First-principles data

compound & method & remark & real part of the refractive index at 1550 nm \\
\hline
amorphous Ag25Ga21Se54 & r2SCAN with HSE06's shift & a learned potential made the glass & 2.895 \\
melt-quenched amorphous Te-Ga-Ge (19 at.% Ga and 14 at.% Ge, balance Te) & r2SCAN with HSE06's shift & a learned potential made the glass & 4.037 \\
melt-quenched amorphous Ge-Se-Te-S (28 at.% Se, 21 at.% Te and 19 at.% S, balance Ge) & r2SCAN with HSE06's shift & a learned potential made the glass & 2.821 \\
amorphous Ge36Sb15Se44S5 & r2SCAN with HSE06's shift & a learned potential made the glass & 3.706 \\
melt-quenched amorphous Ge-S-Se (36 at.% S and 15 at.% Se, balance Ge) & r2SCAN with HSE06's shift & a learned potential made the glass & 3.287 \\
melt-quenched amorphous Se-Sb-In-Si (20 at.% Sb, 17 at.% In and 6 at.% Si, balance Se) & r2SCAN with HSE06's shift & a learned potential made the glass & 3.109 \\
melt-quenched amorphous Te-As-Se (38 at.% As and 16 at.% Se, balance Te) & r2SCAN with HSE06's shift & a learned potential made the glass & 4.189 \\
melt-quenched amorphous Se-Ge-As-S (27 at.% Ge, 23 at.% As and 19 at.% S, balance Se) & r2SCAN with HSE06's shift & a learned potential made the glass & 2.738 \\
melt-quenched amorphous Se-Ge-Te-Sb (31 at.% Ge, 17 at.% Te and 13 at.% Sb, balance Se) & r2SCAN with HSE06's shift & a learned potential made the glass & 3.631 \\
melt-quenched amorphous Ge-S-In-Te (21 at.% S, 16 at.% In and 13 at.% Te, balance Ge) & r2SCAN with HSE06's shift & a learned potential made the glass & 4.484 \\